Simulation summary

thermal ALD of Ru on Ru(0001) from Ru(PhEt)(chd), then CH3CH2I, then H2, doses: 10 Pa for 2 s then 100 Pa for 10 s then 100 Pa for 10 s, with 5 s purges, PhEt: ethylbenzene, chd: 1,3-cyclohexadiene; a mean-field microkinetic model on RPBE//rev-vdW-DF2 (worse than guessing on published processes) (remark: this model missed its lab check; the model has no sink for the precursor's carbon, so any that stays limits growth; no growth of Ru, with solid C favoured; that may be false, as this functional puts deposition too far uphill); net growth per cycle of ruthenium at a deposition temperature of 100 °C 0.00 atoms/nm²; net growth per cycle of ruthenium at a deposition temperature of 200 °C 0.00 atoms/nm²; net growth per cycle of ruthenium at a deposition temperature of 300 °C 0.00 atoms/nm²; net growth per cycle of ruthenium at a deposition temperature of 400 °C 0.00 atoms/nm²